First-principles data

| crystal | space group | system | theory | magnetic-ion character at the poorer band edge in DMFT, set to 0 if gapless or if a wide band determines the gap [%] |
|---|---|---|---|---|
| Pt5Co24 | I-43m | double counting: fixed, kelvin: 600 | r²SCAN+DMFT at 600 K with a fixed double counting | 0.00 |
| FeSi-type MnSi | - | double counting: fixed, kelvin: 600 | r²SCAN+DMFT at 600 K with a fixed double counting | 0.00 |
| Pt3PdCo2 | P4/mmm | double counting: fixed, kelvin: 600 | r²SCAN+DMFT at 600 K with a fixed double counting | 0.00 |
| AlFe5 | C2/m | double counting: fixed, kelvin: 600 | r²SCAN+DMFT at 600 K with a fixed double counting | 0.00 |
| Al3GaFe4 | Pmmm | double counting: fixed, kelvin: 600 | r²SCAN+DMFT at 600 K with a fixed double counting | 0.00 |
| Fe5Si3 | P63/mcm | double counting: fixed, kelvin: 600 | r²SCAN+DMFT at 600 K with a fixed double counting | 0.00 |
| Co3B | Pnma | double counting: fixed, kelvin: 600 | r²SCAN+DMFT at 600 K with a fixed double counting | 0.00 |
| low-temperature V3O5 | - | double counting: following, kelvin: 600 | r²SCAN+DMFT at 600 K | 46 |